{"formula": "ScZr7Co16In8", "sg": "I4mm", "xc": "r²SCAN", "magnetic moment [μB per atom]": 0.00}
{"formula": "Hf3Ti2Os3", "sg": "P63/mcm", "xc": "r²SCAN", "magnetic moment [μB per atom]": 0.00}
{"formula": "NbCo3B2", "sg": "R-3m", "xc": "GGA-PBE", "magnetic moment [μB per atom]": 0.00}
{"formula": "Rb4C12(CO3)", "sg": "Pm, monoclinic", "xc": "r²SCAN+rVV10", "magnetic moment [μB per atom]": 0.00}
{"formula": "ThRuTe", "sg": "F-43m", "xc": "r²SCAN", "magnetic moment [μB per atom]": 0.00}
{"formula": "Mn-Ni-Zn-Al compound Mn3Ni8ZnAl4", "sg": "P4/mmm, tetragonal", "xc": "r²SCAN", "magnetic moment [μB per atom]": 0.93}
{"formula": "Li5Mn3N4", "sg": "P-42m", "xc": "r²SCAN", "magnetic moment [μB per atom]": 0.00}
{"formula": "cesium thallium iodide (Cs2TlI7)", "sg": "I4/mmm, tetragonal", "xc": "r²SCAN+rVV10", "magnetic moment [μB per atom]": 0.00}
{"formula": "NaMnWCl6", "sg": "P312", "xc": "r²SCAN+U", "magnetic moment [μB per atom]": 0.00}
{"formula": "ordered AgTe0.5S0.5", "sg": "P21/c, monoclinic", "xc": "GGA-PBE", "magnetic moment [μB per atom]": 0.00}
{"formula": "spinel CdIn2S4", "xc": "r²SCAN", "magnetic moment [μB per atom]": 0.00}
{"formula": "nickel boride (Ni7B3)", "sg": "P63mc, hexagonal", "xc": "GGA-PBEsol", "magnetic moment [μB per atom]": 0.00}
{"formula": "sodium gallium hydride (NaGaH4)", "sg": "P3121, trigonal", "xc": "r²SCAN", "magnetic moment [μB per atom]": 0.00}
{"formula": "potassium magnesium carbide (K2MgC4)", "sg": "I-42d, tetragonal", "xc": "r²SCAN", "magnetic moment [μB per atom]": 0.00}
{"formula": "MgNiTc2O6", "sg": "R-3", "xc": "r²SCAN+U", "remark": "the magnetic order is undecided", "magnetic moment [μB per atom]": 0.20}
{"formula": "La2Rh3Si5", "sg": "Ibam", "xc": "r²SCAN", "magnetic moment [μB per atom]": 0.00}
{"formula": "yttrium copper beryllium silicide (Y4Cu7Be2Si7)", "sg": "Pmm2, orthorhombic", "xc": "GGA-PBE", "magnetic moment [μB per atom]": 0.00}
{"formula": "rock-salt EuO", "xc": "GGA-PBE", "magnetic moment [μB per atom]": 3.48, "expt.": "saturation moment per atom 3.4 μB (ground state)"}
{"formula": "sodium lanthanum copper phosphide (NaLa2Cu3P3)", "sg": "P63/mmc, hexagonal", "xc": "r²SCAN", "magnetic moment [μB per atom]": 0.00}
{"formula": "Nb-Mo-Re compound Nb3Mo3Re2", "sg": "R32, rhombohedral", "xc": "r²SCAN", "magnetic moment [μB per atom]": 0.00}
{"formula": "cesium arsenide (Cs3As)", "sg": "Fm-3m, cubic", "xc": "r²SCAN", "magnetic moment [μB per atom]": 0.00}
{"formula": "BeB2O4", "sg": "Pc, monoclinic", "xc": "GGA-PBE", "magnetic moment [μB per atom]": 0.00}
{"formula": "TiVCS", "sg": "P-3m1", "xc": "r²SCAN", "magnetic moment [μB per atom]": 0.00}
{"formula": "palladium tin fluoride (PdSnF8)", "sg": "Imm2, orthorhombic", "xc": "r²SCAN", "magnetic moment [μB per atom]": 0.00}
{"formula": "cesium nickel aluminum oxide (Cs4Ni3AlO8)", "sg": "P-4, tetragonal", "xc": "r²SCAN", "magnetic moment [μB per atom]": 0.00}
{"formula": "scandium rhodium oxide (Sc3RhO6)", "sg": "R-3, rhombohedral", "xc": "r²SCAN+rVV10", "magnetic moment [μB per atom]": 0.00}
{"formula": "cesium zinc gallium sulfide (CsZnGaS3)", "sg": "P2221, orthorhombic", "xc": "r²SCAN", "magnetic moment [μB per atom]": 0.00}
{"formula": "Na2MnGeO4", "sg": "Pc, monoclinic", "xc": "r²SCAN+U", "magnetic moment [μB per atom]": 0.00}
{"formula": "barium tantalum oxide (BaTa2O6)", "sg": "P-62c, hexagonal", "xc": "GGA-PBE", "magnetic moment [μB per atom]": 0.00}
{"formula": "lithium iron fluoride (LiFe2F6)", "sg": "C2, monoclinic", "xc": "r²SCAN+U", "magnetic moment [μB per atom]": 0.11}
{"formula": "platinum zinc sulfide (Pt3Zn2S2)", "sg": "R-3m, rhombohedral", "xc": "r²SCAN", "magnetic moment [μB per atom]": 0.00}
{"formula": "lanthanum magnesium rhenium oxide (La2MgReO6)", "sg": "R-3, rhombohedral", "xc": "r²SCAN", "magnetic moment [μB per atom]": 0.00}